First-principles data

K2HfTaO6 (Fm-3m); MS2; electronic DOS in a window of about ±0.2 eV centered on the Fermi energy: 0.509 states/eV per atom
LaNiZnSi (R3m, no. 160); DFT-PBEsol; electronic DOS in a window of about ±0.2 eV centered on the Fermi energy: 0.712 states/eV per atom; average electron speed at the Fermi level: 3.323 10⁵ m/s; polycrystalline shear modulus in the Voigt-Reuss-Hill approximation: 41.08 GPa; Hill Young's modulus E$_H$: 107.6 GPa; second-order elastic constant C$_{11}$: 179.3 GPa; second-order elastic constant C$_{12}$: 81.58 GPa
Ta$_2$PtCu$_3$ (R$\bar{3}$m, no. 166); BEEF-vdW; electronic DOS in a window of about ±0.2 eV centered on the Fermi energy: 1.110 states/eV per atom
In$_3$SbTe$_2$ (indium antimony telluride) (Immm, no. 71), under 1.5 GPa; HISS+SOC; electronic DOS in a window of about ±0.2 eV centered on the Fermi energy: 0.236 states/eV per atom
TiNbMo (Imma, no. 74); DFT-PBEsol; electronic DOS in a window of about ±0.2 eV centered on the Fermi energy: 1.089 states/eV per atom; polycrystalline shear modulus in the Voigt-Reuss-Hill approximation: 57.58 GPa; Hill Young's modulus E$_H$: 155.9 GPa; Drude plasma energy ħω_p averaged over directions: 4.607 eV; product of resistivity and electron mean free path, averaged over directions: 9.933 10⁻¹⁶ Ω m²; VRH Poisson's ratio: 0.354
HfTiAg$_4$Al$_2$ (P$\bar{6}$m2, no. 187), in the HfTiPd$_4$Al$_2$ lattice; DFT-HSE06; electronic DOS in a window of about ±0.2 eV centered on the Fermi energy: 0.389 states/eV per atom
FeS (iron monosulfide) (P4/nmm, no. 129), -2% [100] uniaxial strain; HISS; electronic DOS in a window of about ±0.2 eV centered on the Fermi energy: 0.302 states/eV per atom; average electron speed at the Fermi level: 4.826 10⁵ m/s
W$_2$Ru$_3$Ag$_3$ (Amm2, no. 38); DFT-HSE06; electronic DOS in a window of about ±0.2 eV centered on the Fermi energy: 0.378 states/eV per atom
Zr$_2$TiVN$_4$ (I4/mmm, no. 139), in the Zr$_2$TiNbN$_4$ lattice; DFT-PBEsol; electronic DOS in a window of about ±0.2 eV centered on the Fermi energy: 0.574 states/eV per atom; spin polarization near E$_F$: 31.45 %; maximum local spin moment: 1.289 μ_B
MoSi (P2$_1$3, no. 198); SCAN; electronic DOS in a window of about ±0.2 eV centered on the Fermi energy: 0.616 states/eV per atom
Sr$_2$Au$_2$ZnSi$_5$ (Amm2, no. 38), -0.5% [100] uniaxial strain; DFT-PBEsol; electronic DOS in a window of about ±0.2 eV centered on the Fermi energy: 0.364 states/eV per atom; energy relative to the unstrained structure: 0.110 meV per atom; uniaxial stress σ (positive in tension): -0.354 GPa
ScZrAuZn (P4mm, no. 99); DFT-r2SCAN; electronic DOS in a window of about ±0.2 eV centered on the Fermi energy: 0.909 states/eV per atom; average electron speed at the Fermi level: 2.585 10⁵ m/s; Drude plasma energy ħω_p averaged over directions: 3.413 eV; in-plane Drude plasma frequency: 3.611 eV; bare c-axis plasma frequency ω$_p$,c: 2.979 eV; product of resistivity and electron mean free path, averaged over directions: 13.26 10⁻¹⁶ Ω m²
MgAg$_6$Al (P$\bar{6}$m2, no. 187); r2SCAN+D3(BJ); electronic DOS in a window of about ±0.2 eV centered on the Fermi energy: 0.321 states/eV per atom
HfZn$_7$ (Fm$\bar{3}$m, no. 225); r2SCAN+SOC; electronic DOS in a window of about ±0.2 eV centered on the Fermi energy: 0.542 states/eV per atom
ZrTiCuIn (P4mm, no. 99); DFT (LDA); electronic DOS in a window of about ±0.2 eV centered on the Fermi energy: 0.870 states/eV per atom
Sc$_2$WB$_6$ (P6/mmm, no. 191); DFT-HSE06; electronic DOS in a window of about ±0.2 eV centered on the Fermi energy: 0.085 states/eV per atom